Computed values

Task: estimate the HSE12s result for SrCaZnS₃ in Cmcm (in the BaCaZnS₃ lattice).
Answer: calculated energy gap 3.43 eV

Task: estimate the DFT-PBEsol result for LiAl₂ in Fm3̄m.
Answer: B0 47 GPa

Task: estimate the mBEEF result for Ta₃Nb₄Fe in P4/mmm (antiferromagnetic order between adjacent (110) planes).
Answer: magnetization M 0.00 μB/atom

Q: What does EAM (force field) give for Fe₆CoNi in P6̄m2?
A: The min. optical phonon freq. at Γ (imag. as negative) is 36.97 cm⁻¹.

Task: estimate the TM result for PbCd3Se3Te in Pmm2 (remark: doubtful: it includes the strain energy of another functional's geometry).
Answer: formation energy -0.38 eV atom⁻¹

Q: What does DFT-PBEsol give for Sr₂Co₄CuSb₃ in P4̄m2 (in the Sr₂Rh₄CuSb₃ lattice)?
A: The magnetization M is 0.26 μB/atom.

Q: What does SG4 give for SrIr3Ga2 in P6/mmm (+1.12% shear strain between [1-100] and [11-20]) (remark: doubtful)?
A: The density of electronic states g(E) within roughly 0.2 eV on either side of the Fermi level is 0.521 states/eV per atom.

Task: estimate the DFT-r2SCAN result for CoPd₇Pt in Imm2 (moments aligned ferromagnetically).
Answer: magnetization M 0.54 μB/atom